DFT results

formula & space group & theory & result \\
\hline
TcGa₂Sn & No. 64 & r2SCAN+rVV10 & smallest zone-centre mode Grüneisen parameter γi (ω > 50 cm⁻¹) -1.47; mode Grüneisen parameter of the highest-frequency zone-center phonon 1.53; pressure coefficient of the highest-frequency Raman mode 3.84 cm⁻¹ per GPa; pressure coefficient of the highest zone-center phonon frequency 3.84 cm⁻¹ per GPa; frequency of the highest optical mode at q = 0 neglecting LO–TO splitting 237 cm^-1; bulk modulus B under hydrostatic conditions 94 GPa \\
pentaniobium trisilicide & No. 140 & r²SCAN & smallest zone-centre mode Grüneisen parameter γi (ω > 50 cm⁻¹) 1.01; mode Grüneisen parameter of the highest-frequency zone-center phonon 1.41; pressure coefficient of the highest zone-center phonon frequency 3.29 cm⁻¹ per GPa; frequency of the highest optical mode at q = 0 neglecting LO–TO splitting 476 cm^-1; pressure coefficient of the highest-frequency Raman mode 3.29 cm⁻¹ per GPa; bulk modulus B under hydrostatic conditions 204 GPa \\